Formula	Space group	System	Theory	Workfunction [eV]
CdPo (111)	F-43m, no. 216	Cd termination above Po	r2SCAN+rVV10	2.73
L10 MnPd (001)	-	Pd termination above Mn	r2SCAN	4.58